Computed values

Y2RuIn (P4/mmm) was studied in DFT (r2SCAN), where its E_f equals -0.52 eV per atom.

InRbSe2 (P41212, tetragonal) was studied in r2SCAN+rVV10, where its magnetic moment equals 0.00 μB per atom.

NbO6TiY (P21/c, monoclinic) was studied in DFT (LDA), where its atomic volume equals 11.2 Å³ per atom.

Within r2SCAN, from the optical spectrum, CaGa (Pm-3m, cubic) is found to have a plasma frequency of the Drude term of 6.65 eV.

Within DFT (r2SCAN), KNaB2O4 (P1) is found to have an E_f of -2.43 eV per atom.

CuPt (P63/mmc, hexagonal) was studied in DFT (PBEsol), where its intrinsic resistivity at 300 K equals 3.8 μΩ cm.

zinc-blende MgSe (F-43m) was studied in DFT (r2SCAN), where its static dielectric constant ε0 in the Fröhlich polaron model equals 6.7.

FePSc (Pnma, orthorhombic) was studied in r2SCAN+rVV10, where its max. atomic moment equals 2.42 Bohr magnetons, its magnetization equals 0.54 T, its absolute DOS spin polarization at EF equals 70 % and its energy advantage of parallel spin alignment over the best alternative arrangement equals 47 meV per magnetic atom.

AsCs2LiO4 (Cmc21, orthorhombic) was studied in G0W0 with spin-orbit coupling, where its calculated VBM–CBM gap equals 7.28 eV.

Within strained cells' levels (r2SCAN, without spin-orbit coupling), Cu2Mg2Se3 (R-3m, rhombohedral) (temperature: 300, bands: hse06, carriers: holes, doping: 19) is found to have a valence-band deformation potential of 1.2 eV.

Within r2SCAN+rVV10, As2PdSe6Tl2 (P-3, trigonal) is found to have an atomic volume of 26.0 Å³ per atom.

Within r2SCAN+rVV10, Ca3Cl3LiSi (Pm-3m, cubic) is found to have an atomic volume of 24.1 Å³ per atom.

Within strained cells' levels (r2SCAN, without spin-orbit coupling), MgZnO2 (Pmc21) (temperature: 300, bands: hse06, carriers: holes, doping: 19) is found to have a valence-band deformation potential of 1.2 eV.

Within DFT (r2SCAN), Na2Pd4TlIn (P4/mmm) is found to have a magnetic moment of 0.00 μB per atom.

CuHfPSi (P4/nmm, tetragonal) was studied in DFT (r2SCAN), where its electrical resistivity due to phonon scattering at room temperature along the least resistive direction equals 11.23 μΩ cm, its electrical resistivity anisotropy ratio (max/min) equals 3.49, its ρph(77 K) from Ziman's formula with r2SCAN equals 1.41 μΩ cm, its phonon-limited (1/ρ)(dρ/dT) at room temperature from r2SCAN equals 0.41 % per K, its Drude mean free time of electrons at room temperature from the r2SCAN functional equals 27.2 fs and its ħω_p (r²SCAN) equals 3.50 eV.

Na2HgSnS4 (I-42m) was studied in DFT (r2SCAN), where its E_f equals -0.78 eV per atom.